## the aqueous cleavage of the Ge-Ge bond of Ge(GeH3)(OH)2-GeH3 (a cluster model of germanium) by water, 6 further explicit waters, in pure water, direct path with no adduct
ωB97M-V/SMD//B3LYP-D4 results
remark: this method missed its lab check
electronic energy of the entrance-channel complex relative to the separated-reactant asymptote: -48.9 kJ/mol
electronic energy of the first transition state relative to the separated reactants (Ge-O forms, Ge-Ge breaks and H transfer): 74.3 kJ/mol
electronic energy ΔE of the intermediate (scissile bond broken, incoming group attached to the center) with respect to the free reactants: 68.8 kJ/mol
electronic energy change from the isolated reactants to transition state 2 (hydrogen transfer): 76.8 kJ/mol
electronic energy of the post-reaction complex with respect to the separated reactants: -48.8 kJ/mol

## wurtzite-structure ZnS with 4.17% of its cation sites occupied by Ca, σ = 0, single SQS configuration, Zn46Ca2S48
HSE06 results
remark: not checked against measurements
κ_⊥ (static, perpendicular to c, fixed strain): 8.11
static relative permittivity ε_r along c at constant strain: 8.67
high-frequency relative permittivity ε_∞ perpendicular to c: 5.01
ε_∞,∥: 5.09

## dissociation of adsorbed SiH4 into adsorbed SiH3 and H on the Ni-covered, Si-terminated NiSi2(111) surface (13.0 Ni nm⁻²), slab area 1.15 × 10⁻¹⁴ cm² per cell
harmonic transition-state theory on r2SCAN+rVV10//rev-vdW-DF2 results
remark: the same calculation in rev-vdW-DF2 missed its lab check on clean surfaces' barriers
log10 of the forward rate constant in s⁻¹ at 200 °C: 12.0
log10 of the forward rate constant in s⁻¹ at 300 °C: 12.2
log10 of the forward rate constant in s⁻¹ at 400 °C: 12.4
log10 k_b (s⁻¹ per site, unit coverages) at 300 °C: 7.1
log₁₀ of the surface reaction probability per collision from the gas phase at 300 °C: 0.0

## otherwise passivated Si(110):H surface, reaction PH2* + H* → PH* + H2(g) (elimination from an adsorbed fragment; the group's H leaves with the other site's H) at two bonded surface atoms (Ge-PH2 and Ge-H), simulation box cross-sectional area: 1.25 nm2
HSE06-D3(BJ)//r2SCAN+rVV10 results
remark: not checked against measurements; the path's product lies well above the lowest
reverse barrier from the adsorbed products: 0.06 eV

## wurtzite AlN:O with 6.25% anion-site substitution and 2.08% of cation sites vacant for charge compensation, (0001) film at +1% biaxial strain, Al47N45O3 cell, uniform polarization reversal through the layered hexagonal structure
PBEsol results
c-axis spontaneous polarization, half the polarization change on switching: 124.6 μC/cm²

## Cu at the Σ19 (331)[1-10] symmetric tilt grain boundary in fcc Al, one solute atom per 0.87 nm²
RPBE results
remark: only its sign in r2SCAN was checked against measurements
change in ideal work of separation per segregant atom, Rice-Wang thermodynamic model, segregant remaining at its as-fractured site (negative if embrittling): 0.38 eV

## diamond(100)-(2×1), with one H on each dimer atom, after replacing 7.9 H per nm² by F, removal of one surface atom as CF4(g), periodic surface cell, 1.01 nm² in area
HSE06//r2SCAN+rVV10 results
remark: not checked against measurements; an upper bound
lowest removal energy found among the sites, with any ligands supplied by the surface: 8.26 eV

## diamond cubic Si (Fd-3m), B on Si's site next to interstitial C, net spin 0 μB at charge +1 and 1 μB at charge 0
HSE06 results
remark: one vibration describes it poorly; such barriers missed their lab check, and real ones can be far lower
classical thermal barrier for hole capture from the 1D configuration-coordinate model, starting charge state 0: 0.00 eV

## Ge (Fd-3m) with Zn on 3.12% of the Ge sites (1.4×10²¹ cm⁻³), periodic array of neutral dopants, at the undoped r2SCAN lattice, no spin-orbit coupling, conduction band edge taken at L
r²SCAN results
remark: the same calculation in HSE06 missed its lab check; the band edge that is followed isn't the host's outermost in this method
calculated change in E_g on adding as many holes to the undoped host in jellium: 0.030 eV

## amorphous indium zinc oxide with an atomic In:Zn ratio of 2:1, O atom (of a hydroxyl; neighbours Zn at 1.96 Å (which has 4 O), In at 2.30 Å (6 O), In at 2.30 Å (5 O); H at 0.975 Å; 0.98 Å from the defect) at interstitial H (charge +1; as a hydroxyl; nearest metals In at 2.6 Å, Zn at 2.6 Å, In at 2.7 Å, In at 2.7 Å and In at 3.0 Å)
HSE06 ΔSCF on r2SCAN geometries results
remark: a learned potential made the glass; includes a lasting rearrangement of the glass; without the cell's charged background, about 0.2 eV higher per unit of positive charge
O 1s core-level shift (CLS) from the mean O binding energy in the pristine film: 1.90 eV

## atomic Al adsorbed on Al-terminated NiAl(100)
rev-vdW-DF2 results
shortest Al-Al bond length at the adsorbate/surface interface: 2.62 Å

## O vacancy with added 2 H near the interface of SiO2 on Si(001) (model 3), 0.4 angstroms inside the SiO2 (amorphous) from interface 1
TASK results
remark: one site in one model; shallow levels aren't counted
Fermi-level-independent charge state within the band gap of Si: 0.00 e

## monoclinic O2Zr, C-Ta pair (C_O–Ta_Zr), charge 0, spin 1/2, on the O site with 4 Zr at a mean 2.21 Å, about C1 symmetry, nucleus: O with 3 Zr at 2.15 to 2.28 Å and 1 Ta at 2.21 Å, 2.54 Å from the atom with the most spin
DD-PBE0 on HSE06 geometries results
remark: this charge is never the stable one
¹⁷O isotropic hyperfine coupling constant: -21.9 MHz
A_dip(¹⁷O) (A∥ = A_iso + 2A_dip): -9.43 MHz
¹⁷O NQCC: -1.57 MHz
spin density integrated over the atom's Voronoi cell: 0.058 electrons

## vitreous In2O3, reaction In-O + HBr → In-Br + H-O of one molecule with one In-O bond, at one 2.24 Å bond picked for a low transition state, with the attacked In bonded to 5 O, and the leaving O to 4 In at angles of 97°, 101° and 135° to the bond, before the molecule comes
r2SCAN+rVV10 results
remark: a learned potential made the glass
attacked-In Bader charge: 1.89 e
atoms-in-molecules (AIM) net charge of the leaving oxygen: -1.28 e

## monoclinic HfO2 (P21/c), Nb on Hf's site next to Si on Hf's site, charge -2, spin 1/2, about C1 symmetry, nucleus: Si with 3 O at 1.65 to 1.70 Å, part of the defect, 3.71 Å from the atom with the most spin
r2SCAN on HSE06 geometries results
remark: may be spin-contaminated; the isotropic part lacks core polarization
A_iso(²⁹Si): 1659 MHz
anisotropic part b of the silicon-29 hyperfine interaction (where A∥ = a + 2b): 59.5 MHz

## β-Ga2O3, Al-Be pair (Al_Ga–Be_Ga), defect charge 0, S = 1/2, Ga positions (4 × O, d_avg = 1.84 Å) and (6 × O, d_avg = 2.00 Å), ~C1 point symmetry
r2SCAN on HSE06 geometries results
total spin-up minus spin-down population of the Al atoms: 0.00 electrons
total spin-up minus spin-down population of the Be atoms: -0.01 electrons
total spin-up minus spin-down population of the Ga atoms: -0.02 electrons
total spin-up minus spin-down population of the O atoms: 1.03 electrons